DFT results

We ran PET-OMAD-S (machine-learned potential) on BaSrTi2O6 (Pm) (+3% uniaxial strain along [100], other dimensions held) and found that its strain energy Es is 4.491 meV per atom and its longitudinal stress in uniaxial tension (+) or compression (−) is 3.548 GPa.
When a freestanding sheet of W2S3Se (uniaxially strained by +1% along a shortest lattice vector) is calculated with MACE-MPA-0 (machine-learned potential), the strain energy Es is 1.160 meV per atom and the uniaxial membrane stress (negative in compression) is 1.239 N/m.
We ran PET-OMAD-S (machine-learned potential) on Ta2NbW2C5 (C2/m) ([001] axis strained uniaxially by -1.5%) and found that its strain energy Es is 2.100 meV per atom and its longitudinal stress in uniaxial tension (+) or compression (−) is -4.107 GPa.
We ran PET-OMat-S (machine-learned potential) on Ba3SrNb2O9 (P63/mmc) ([1-100] axis strained uniaxially by +1.5%) and found that its strain energy Es is 1.374 meV per atom and its longitudinal stress in uniaxial tension (+) or compression (−) is 1.656 GPa.
We ran PET-OMAD-S (machine-learned potential) on TaW4CN4 (P-6m2) (biaxially strained by +3% in the (0001) plane, cell otherwise fixed) and found that its strain energy Es is 41.72 meV per atom and its direction-averaged in-plane stress σip (positive for tension) is 20.42 GPa.
When wurtzite GaSb (P63mc) (-0.5% biaxial strain parallel to (0001)) is calculated with vdW-DF-C09, the strain energy Es is 0.586 meV per atom and the direction-averaged in-plane stress σip (positive for tension) is -0.643 GPa.
We ran r2SCAN+D3(BJ) on TiSn2S4Se2 (P3m1) (+4.5% shear deformation between [1-100] and [0001]) and found that its strain energy Es is 1.589 meV per atom and its τ_shear is 0.514 GPa.
We ran Stillinger-Weber (force field) on Hg4Zn4S3Te5 (P3m1) (under uniaxial strain of +3.6% in the [1-100] direction, other dimensions fixed) and found that its strain energy Es is 8.474 meV per atom and its longitudinal stress in uniaxial tension (+) or compression (−) is 2.696 GPa.